Q: What does HSE06 give for a La dopant on a Hf site complexed with the H interstitial (La_{Hf}–H_{i}) in monoclinic hafnium oxide (total spin moment of 0 μB in the 0 charge state and 1 μB in the -1 charge state) (remark: one charge is never the lowest (negative U); such values missed their lab check)?
A: The relaxation energy (charge 0, from the geometry of charge -1) is 0.97 eV, the Huang Rhys factor (charge 0, from the geometry of charge -1) is 24, the effective phonon energy (charge 0, along the 0/-1 configuration coordinate) is 34 meV and the effective phonon energy (charge -1, along the 0/-1 configuration coordinate) is 29 meV.